Calculated properties

When the Hf-Zr-Al compound Hf2Zr2Al3 (space group Cmmm) is calculated with N12, the density of states within about 0.4 eV of the Fermi level is 0.575 states/eV per atom.

When the Mg-Sc-Zn compound MgSc2Zn (space group P4/mmm) is calculated with r²SCAN, the density of states within about 0.4 eV of the Fermi level is 0.848 states/eV per atom.

We ran optB88-vdW on Sc3GaO (space group P63/mmc) and found that its density of states within about 0.4 eV of the Fermi level is 0.808 states/eV per atom.

When Zn replacing Au (ZnAu) (10-fold site) in magnesium gold arsenide (MgAu5As) (space group P4/mmm) (1 of 20 replaced) is calculated with HSE06, the density of states within about 0.4 eV of the Fermi level is 0.311 states/eV per atom.

We ran HSE06 on the Ca-Au-Bi compound CaAuBi2 (space group P4/nmm) and found that its density of states within about 0.4 eV of the Fermi level is 0.462 states/eV per atom.

We ran vdW-DF3-opt2 on Ge replacing Sb (GeSb) in zirconium palladium antimonide (ZrPd2Sb) (space group P63/mmc) (1 of 8 replaced) and found that its density of states within about 0.4 eV of the Fermi level is 0.557 states/eV per atom.

We ran SOGGA on MgNi6Ga8 (space group R-3) and found that its density of states within about 0.4 eV of the Fermi level is 0.329 states/eV per atom.

We ran r²SCAN on a neutral Ga antisite on the Sb site (GaSb) (site 2 of 3) in Ga3 In3 P1 Sb5 (space group Pmm2) (24 atoms/cell) and found that its density of states within about 0.4 eV of the Fermi level is 0.252 states/eV per atom.

When a neutral Ti self-interstitial (Ti_{i}) in As1 C2 P1 Ti4 (space group P-6m2) (32 atoms/cell) is calculated with LDA, the density of states within about 0.4 eV of the Fermi level is 0.450 states/eV per atom.

When a neutral Pd-on-Ga antisite in Pd4GaAl3 (space group R3) (32-atom cell) is calculated with vdW-DF3-opt2, the density of states within about 0.4 eV of the Fermi level is 0.361 states/eV per atom.

When Li replacing Au (LiAu) (next to 8 Au, 3 In and 1 Pd) in Pd-Au-In compound PdAu3In2 (space group C2/m) (1 of 18 replaced) is calculated with r²SCAN, the density of states within about 0.4 eV of the Fermi level is 0.290 states/eV per atom.

We ran HSE06 on a neutral Y antisite on the La site (YLa) in La-Y-Al compound LaYAl2 (space group Fm-3m) (32 atoms/cell) and found that its density of states within about 0.4 eV of the Fermi level is 0.328 states/eV per atom.

When the Yb-Cu-Al compound YbCuAl2 (space group C2/m) is calculated with r2SCAN+SOC (remark: doubtful: the average over energy may be far from the value at the Fermi level itself, and can even change the other way), the density of states within about 0.4 eV of the Fermi level is 2.401 states/eV per atom.

We ran HSE06 on a neutral Sn antisite on the Ge site (SnGe) in Ge2 Si7 Sn7 (space group P2) (32 atoms/cell) and found that its density of states within about 0.4 eV of the Fermi level is 0.012 states/eV per atom.

We ran rev-vdW-DF2 on a neutral Ga-site vacancy (VGa) (5-fold site) in lanthanum palladium gallium silicide (La2Pd4Ga3Si) (space group C222) (30 atoms/cell) and found that its density of states within about 0.4 eV of the Fermi level is 0.552 states/eV per atom.

When hafnium gallium carbide (Hf10Ga6C) (space group P-31m) is calculated with HSE06, the density of states within about 0.4 eV of the Fermi level is 0.497 states/eV per atom.

When a neutral N interstitial in LaMnAl3 (space group Pm-3m) (40-atom cell) is calculated with PBEsol, the density of states within about 0.4 eV of the Fermi level is 0.353 states/eV per atom.

We ran r²SCAN on Cu replacing Mn (CuMn) (site 1 of 2) in C1 Mn2 Sc1 Si2 Y1 (space group Cm) (1 of 8 replaced) and found that its density of states within about 0.4 eV of the Fermi level is 0.493 states/eV per atom, its spin polarisation near the Fermi level is -1.16 %, its net spin moment of the cell is 10.54 μB and its largest spin moment on one atom is 1.954 μB.

We ran rMS-RPBEl on Ge substituting for Pt in Pt2In3 (space group P-3m1) (1 in 12) and found that its density of states within about 0.4 eV of the Fermi level is 0.291 states/eV per atom.

We ran HSE12s on Mo3 Re1 S4 Se4 (space group P3m1) and found that its density of states within about 0.4 eV of the Fermi level is 0.261 states/eV per atom.

We ran PBEsol on Cu2 Ga1 In1 Pd2 Zr2 (space group P-4m2) and found that its density of states within about 0.4 eV of the Fermi level is 0.431 states/eV per atom.

When Lu replacing Zr (LuZr) in zirconium sulfide (ZrS) (space group P4/nmm) (1 of 16 replaced) is calculated with PBEsol, the density of states within about 0.4 eV of the Fermi level is 0.578 states/eV per atom.

When a neutral Mo self-interstitial (Mo_{i}) in Mo1 Re1 S3 Te1 (space group Pm) (24 atoms/cell) is calculated with rVV10, the density of states within about 0.4 eV of the Fermi level is 0.561 states/eV per atom.

When a neutral B interstitial (B_{i}) in scandium silicide (Sc4Si3) (space group I-43d) (28 atoms/cell) is calculated with r²SCAN, the density of states within about 0.4 eV of the Fermi level is 0.420 states/eV per atom.